DFT results

* face-centered cubic Cd(001) slab, 9.0 Å thick layer: PBE+D3(BJ)+SOC calculated Eg 0.0 eV; vs measured: bulk Cd (phase not stated): band gap = 0 eV (metallic, no gap)
* Au, (001)-oriented film, with a thickness of about 12 Å: LDA (VWN) calculated Eg 0.0 eV
* Ga4Al2As5P (space group P1): MS2 calculated Eg 1.5 eV
* alpha-Fe2O3 (space group R-3c): HSE06 calculated Eg 2.2 eV; vs measured: band gap = 2.1 eV (300 K)